Calculated properties

Task: estimate the HSE06 ΔSCF on r2SCAN+rVV10 geometries result for a surface O atom (bonded to Si, and to Si of the adsorbate; 0.1 Å above the adsorbate-free surface's top heavy atom) beside the adsorbed product of the step O-SiMe2(NMe2)* + H2O → O-SiMe2(OH)* + HNMe2 (earlier: SiMe2(NMe2)2 binds at O-H and loses NMe2 as HNMe2) on α-cristobalite SiO2(101) slab with single (Q3) silanols at a coverage of 4.9 nm⁻² (θ = 0.61 nm⁻²) (remark: its lab check passed, but had no case like this; the product may have lower forms).
Answer: E_B(O 1s) (adsorbate-free surface E_vac = 0, calibrated to one experimental line) 537.58 eV and O 1s CLS relative to the substrate component -0.38 eV